crystal	space group	case	functional	result
W3Mo	R-3m	+1% biaxial strain in the (0001) plane	DFT (PBE)	V/N 16.3 Å^3/atom
tetragonal RuFeAl<sub>2</sub>	P4/mmm, tetragonal	-	SevenNet-0 (machine-learned potential)	K<sub>0</sub> 145 GPa